Calculated properties

When Al3N2P [P3m1] is calculated with HISS, the cell volume per atom is 13 Å3/atom.